- LaPdMnGe2 in I-4m2, (100) surface, 4.2 Å film: DFT (r2SCAN) (remark: doubtful) work function 3.66 eV
- As4CrMo in Cm: DFT (LDA) density of states within about 0.4 eV of the Fermi level 0.530 states/eV per atom